With r²SCAN, we obtain for an In atom (bonded to 5 O at 2.07 to 2.23 Å) in amorphous InGaZnO4 of low density (4.75 g/cm³) (defect-free, quenched sample 2) (remark: such values missed their lab check, which had only other elements; a learned potential made the glass; the sign means little, as η is near 1) a quadrupole coupling constant C_Q of ¹¹⁵In of 197 MHz and an electric field gradient asymmetry parameter of 0.92.